Crystal; Symmetry; Theory; Barrier to sliding [meV/Å²]; Barrier to sliding, at the harder gap if there are two [meV/Å²]
indium chromium chloride (InCrCl6); C2, monoclinic; r²SCAN+rVV10; 0.98; 0.98